First-principles data

## (N_O + H) near the a-SiO<sub>2</sub>/a-InGaZnO<sub>4</sub> interface (model 2), 3.5 Å into the amorphous InGaZnO4 from interface 2
HSE06 results
remark: one site in one model; a metastable level; the glass itself may hold the carrier; the passivant doesn't stay bonded at the defect; includes a wider rearrangement of the stack; an unsure charge correction; its depth differs with its charge; this method missed its lab check
ε(+5/+4) − E<sub>VBM</sub>, a-InGaZnO<sub>4</sub>: 0.97 eV

## O-site N near the a-Al<sub>2</sub>O<sub>3</sub>/a-InGaZnO<sub>4</sub> interface, 0.4 Å into the amorphous Al2O3 from interface 2, at a site bonded to 2 Al + 2 In
HISS results
remark: one site in one model; a metastable level in HSE06; includes a wider rearrangement of the stack; not converged with the cell's size; the same calculation in HSE06 missed its lab check
ε(+3/+2) − E<sub>VBM</sub>, a-InGaZnO<sub>4</sub>: 1.94 eV